Computed values

Task: estimate the r²SCAN+rVV10 result for the reaction Ru(cymene)(chd) → Ru(cymene)* + chd (Ru(cymene)(chd) = (1,3-cyclohexadiene)(p-cymene)ruthenium) on methylated amorphous SiO2 with 2.8 Si-CH3/nm² and 1.4 OH/nm² (model of SiOCH) (1.45 nm² supercell) (remark: not checked against measurements; one patch of a glass that a learned potential made; the slab may have a lower form).
Answer: net reaction energy with reactants and products at infinite separation 3.01 eV